DFT results

crystal & space group & system & method & remark & result \\
\hline
4H-SiC & - & boron-magnesium pair (B_C–Mg_Si), on the quasi-cubic site of C and the quasi-cubic site of Si, net spin 2 μB at charge +1 and 1 μB at charge 0, in a metastable form at charge 0 & HISS & one charge is never the lowest (negative U) & ΔQ (+1/0) 1.03 amu^½ Å; ΔR_max between charge states +1 and 0 0.09 Å \\
β-Ga2O3 & C2/m & Ca on Ga's site next to a vacancy of Ga, on the Ga site with 4 O neighbours at a mean 1.84 Å and the Ga site with 6 O neighbours at a mean 2.00 Å, net spin 0 μB at charge -2 and 1 μB at charge -3, in a metastable form at charge -2 & HSE & one charge is never the lowest (negative U); may be a broken-symmetry spin state; the pair isn't bound at some charges; an unsure charge correction & ΔQ (-2/-3) 2.45 amu^½ Å; ΔR_max between charge states -2 and -3 0.14 Å \\
monoclinic ZrO2 & - & substitutional strontium impurity at the zirconium site (Sr_Zr), net spin 0 μB at charge 0 and 1 μB at charge -1, in a metastable form at charge 0 & r²SCAN & one charge is never the lowest (negative U) & ΔQ (0/-1) 3.96 amu^½ Å; ΔR_max between charge states 0 and -1 0.45 Å \\
wurtzite GaN & - & boron-beryllium pair (B_Ga–Be_Ga), net spin 1 μB at charge 0 and 0 μB at charge -1 & HSE & the pair isn't bound at some charges & ΔQ (0/-1) 2.70 amu^½ Å; ΔR_max between charge states 0 and -1 0.47 Å \\
H_i close to the Ge(001)–Al2O3 boundary & - & 0.9 Å into the amorphous Al2O3 from interface 1, the upper (001) face of Ge against Al2O3, bonded to 1 O at charge +1, bonded to 1 O at charge -1 & HSE & one site in one model; includes a wider rearrangement of the stack; the H stays a proton, with its electrons on the stack's own atoms; this method missed its lab check; includes rebonding & ΔQ (+1/-1) 13.6 amu^½ Å \\
O interstitial near the amorphous HfO2/amorphous InGaZn4O7 interface & - & 1.6 Å into the amorphous HfO2 from interface 2, bonded to 1 O at charge +2, bonded to 1 Hf + 1 In + 2 Zn at charge -2 & HSE & one site in one model; a metastable level; the defect moves or rebonds away from this site; its depth differs with its charge; this method missed its lab check; includes rebonding & ΔQ (0/-1) 18.1 amu^½ Å \\
interstitial O near the interface of HfO2 on Si(001) & - & 0.9 Å into the Si from interface 2, the lower (001) face of Si against HfO2, bonded to 2 Si at charge 0, bonded to 2 Si at charge -2 & HSE & one site in one model; one charge is only metastable; its rebonding leaves an atom further out short of a bond; the defect moves or rebonds away from this site; this method missed its lab check; includes rebonding & ΔQ (-1/-2) 12.7 amu^½ Å \\
wurtzite AlN & P63mc & substitutional manganese impurity at the aluminum site (Mn_Al), net spin 3 μB at charge +1 and 4 μB at charge 0 & HSE & - & ΔQ (+1/0) 1.00 amu^½ Å; ΔR_max between charge states +1 and 0 0.13 Å \\
monoclinic HfO2 & - & silicon-vacancy pair (Si_Hf–V_O), on the O site with 3 Hf neighbours at a mean 2.08 Å, net spin 0 μB at charge +2 and 1 μB at charge +1 & DD-r2SCAN & one charge is never the lowest (negative U) & ΔQ (+2/+1) 4.93 amu^½ Å; ΔR_max between charge states +2 and +1 0.42 Å \\
zinc-blende AlAs & F-43m & vacancy of As, net spin 1 μB at charge 0 and 0 μB at charge -1 & HISS & one charge is never the lowest (negative U) & ΔQ (0/-1) 3.93 amu^½ Å; ΔR_max between charge states 0 and -1 0.26 Å \\
cubic InP & F-43m & substitutional palladium impurity at the indium site (Pd_In), net spin 3 μB at charge 0 and 2 μB at charge -1 & r²SCAN & the spin is unsure & ΔQ (0/-1) 2.61 amu^½ Å; ΔR_max between charge states 0 and -1 0.10 Å \\
HfZrO4 & Pc & lanthanum-vacancy pair (La_Zr–V_O), on the O site with 1 Hf + 2 Zr neighbours at a mean 2.11 Å, net spin 0 μB at charge -1 and 1 μB at charge -2 & r²SCAN & one charge is never the lowest (negative U) & ΔQ (-1/-2) 2.12 amu^½ Å; ΔR_max between charge states -1 and -2 0.12 Å \\
α-quartz SiO2 & P3221 & carbon-fluorine pair (C_O–F_O), net spin 1 μB at charge 0 and 0 μB at charge -1 & HSE & - & ΔQ (0/-1) 1.59 amu^½ Å; ΔR_max between charge states 0 and -1 0.11 Å \\
F interstitial near the amorphous HfO2/amorphous In3GaZn2O8 interface & - & 0.6 Å into the amorphous HfO2 from interface 2, bonded to 1 Hf at charge +1, bonded to 2 Hf at charge -1 & HSE & one site in one model; includes a wider rearrangement of the stack; involves a charge at which the stack's own anions bond to each other; not converged with the cell's size; this method missed its lab check; includes rebonding & ΔQ (+1/-1) 17.9 amu^½ Å \\
an O vacancy near the interface of orthorhombic Hf0.5Zr0.5O2(100) on amorphous Al2O3 & - & 0.1 Å into the amorphous Al2O3 from interface 2, at a site bonded to 2 Al + 1 Hf + 1 Zr & HSE & one site in one model; a lower structure may be missing; this method missed its lab check; includes rebonding & ΔQ (+2/0) 7.9 amu^½ Å \\
C-type Y2O3 & - & yttrium vacancy (V_Y), on the Y site with 6 O neighbours at a mean 2.28 Å, net spin 0 μB at charge -1 and 1 μB at charge -2, in a metastable form at charge -1 & HSE & one charge is never the lowest (negative U); a lower electronic state was found; one charge would lose its carrier to a band & ΔQ (-1/-2) 2.52 amu^½ Å; ΔR_max between charge states -1 and -2 0.15 Å \\